First-principles data

Q: What does optB88-vdW//r2SCAN+rVV10 give for the reaction Ta(NMe2)5 → C10H29N5Ta* + H* (by C-H scission; Ta(NMe2)5 = pentakis(dimethylamido)tantalum) at a full inhibitor layer of acetylacetone (enol) (bound by Hacac → C5H7O2* + ½ H2; 2.5 per nm²) on pristine Ru(0001) (1.57 nm² cell) (remark: not checked against measurements; a product has no bond to the surface, and might desorb)?
A: The reaction energy to the adsorbed products, relative to the separated reactants is -0.27 eV.